Q: What does r²SCAN give for tetragonal LaMgZnGa2 (I-4m2, tetragonal)?
A: The elastic modulus c11 is 126 GPa, the elastic modulus c12 is 37.5 GPa, the elastic modulus c13 is 42.0 GPa, the elastic modulus c33 is 115 GPa, the elastic modulus c44 is 61.4 GPa and the elastic modulus c66 is 51.4 GPa.

Task: estimate the r²SCAN result for monoclinic Tm2SiO5 (thulium oxyorthosilicate) (P21/c, monoclinic).
Answer: elastic modulus c46 -19.2 GPa

Q: What does r²SCAN give for tetragonal Na5ErMo4O16 (I41/a, tetragonal)?
A: The elastic modulus c11 is 96.3 GPa, the elastic modulus c12 is 35.6 GPa, the elastic modulus c13 is 41.6 GPa, the elastic modulus c33 is 86.2 GPa, the elastic modulus c44 is 24.8 GPa and the elastic modulus c66 is 22.8 GPa.

Task: estimate the r²SCAN result for Sc4BiPSe2 (P2/m).
Answer: elastic modulus c44 62.6 GPa, elastic modulus c55 58.3 GPa, elastic modulus c66 53.5 GPa, elastic modulus c15 -13.2 GPa, elastic modulus c25 14.3 GPa and elastic modulus c35 2.3 GPa

Task: estimate the r²SCAN result for tetragonal TiV2Mn3 (P4/mmm, tetragonal).
Answer: elastic modulus c11 208 GPa, elastic modulus c12 9.1 GPa, elastic modulus c13 -0.6 GPa, elastic modulus c33 114 GPa, elastic modulus c44 76.8 GPa and elastic modulus c66 70.8 GPa

Task: estimate the r²SCAN+U result for tetragonal Ba2YMn3O8 (P4/mmm, tetragonal).
Answer: elastic modulus c11 268 GPa, elastic modulus c12 143 GPa, elastic modulus c13 70.2 GPa, elastic modulus c33 211 GPa, elastic modulus c44 70.3 GPa and elastic modulus c66 130 GPa

Task: estimate the r²SCAN+rVV10 result for triclinic H5As3O10 (triarsenic acid) (P-1, triclinic).
Answer: elastic modulus c44 24.7 GPa, elastic modulus c55 30.0 GPa, elastic modulus c66 22.0 GPa, elastic modulus c14 13.1 GPa, elastic modulus c15 -6.0 GPa and elastic modulus c16 0.4 GPa

Q: What does r²SCAN give for OsSb2 (Pnnm)?
A: The elastic modulus c11 is 275 GPa, the elastic modulus c12 is 96.5 GPa, the elastic modulus c13 is 88.9 GPa, the elastic modulus c22 is 336 GPa, the elastic modulus c23 is 40.6 GPa and the elastic modulus c33 is 217 GPa.

Task: estimate the r²SCAN result for triclinic Na4PbO4 (sodium orthoplumbate) (P-1, triclinic).
Answer: elastic modulus c44 18.6 GPa, elastic modulus c55 19.1 GPa, elastic modulus c66 26.6 GPa, elastic modulus c14 1.2 GPa, elastic modulus c15 2.0 GPa and elastic modulus c16 -2.0 GPa

Q: What does r²SCAN give for monoclinic SrAgVO4 (P21/m, monoclinic) (remark: elastically unstable)?
A: The elastic modulus c11 is 96.8 GPa, the elastic modulus c12 is 30.2 GPa, the elastic modulus c13 is 80.4 GPa, the elastic modulus c22 is 56.5 GPa, the elastic modulus c23 is 44.0 GPa and the elastic modulus c33 is 163 GPa.

Task: estimate the r²SCAN+rVV10 result for inverse perovskite Ba3SiO.
Answer: elastic modulus c11 67.4 GPa, elastic modulus c12 24.3 GPa, elastic modulus c13 30.7 GPa, elastic modulus c22 74.6 GPa, elastic modulus c23 29.6 GPa and elastic modulus c33 74.1 GPa

Task: estimate the r²SCAN+rVV10 result for monoclinic MgSb2F12 (magnesium hexafluoroantimonate) (C2, monoclinic).
Answer: elastic modulus c11 60.2 GPa, elastic modulus c12 12.9 GPa, elastic modulus c13 13.3 GPa, elastic modulus c22 59.9 GPa, elastic modulus c23 11.2 GPa and elastic modulus c33 56.1 GPa